LDA+U+SOC run on YPt5Al2 [I4/mmm] finished: density of states within about 0.2 eV of the Fermi level = 0.224 states/eV per atom
optB88-vdW run on BaMgAl3 [I-4m2], uniaxial [100] strain of +2%, laterally clamped finished: density of states within about 0.2 eV of the Fermi level = 0.372 states/eV per atom, energy relative to the unstrained cell = 2.503 meV/atom, uniaxial stress, positive in tension = 1.514 GPa